Calculated properties

Formula & Symmetry & System & Theory & Remark & Result \\
\hline
BiAsO4 & P21/m & - & r2SCAN+rVV10 & - & rigidity modulus 31 GPa; Young's modulus 79 GPa \\
SbAsSe3 & R3m & - & r2SCAN+rVV10 & - & volume 25.1 Å3/atom \\
Ba4Ca2NdAgHf8O24 & P1 & - & DFT (r2SCAN) & 4f moments left out & net spin moment 0.00 μ_B/atom \\
GaSbO4 & I41md & temperature: 300, bands: hse06, carriers: electrons, doping: 19 & derived from HSE06 and from r2SCAN's bands fitted to HSE06's (with spin-orbit coupling) & - & calculated band-gap energy (incl. SOC) 2.84 eV \\